Simulation summary

Compound, Case, Method, Length of the new O-Si bond in the product [Å]
"Si(100)-(2×1), with one H on each dimer atom", "reaction Si-H* + AcOH → Si-OAc* + H2 (AcOH = acetic acid), 1.18 nm² cell", r2SCAN+rVV10, 1.71